Simulation summary

aqueous [TiF(OH)3(H2O)2]⁰/⁻ redox couple
functional: ωB97M-V/SMD//B3LYP-D4 with no outer waters and a literature proton hydration energy
remark: this method missed its lab check; the method's mean absolute error on like measurements is 0.49 V
standard reduction potential vs SHE: -0.85 V

redox pair [CuF2(H2O)4]⁺/[CuF2(H2O)4]⁰ (aqueous, n = 1)
functional: LC-ωPBE-D3(BJ)/SMD//B3LYP-D4 with no outer waters and a literature proton hydration energy
remark: the same calculation in ωB97M-V/SMD missed its lab check; the method's mean absolute error on like measurements is 0.44 V
standard reduction potential vs SHE: 2.84 V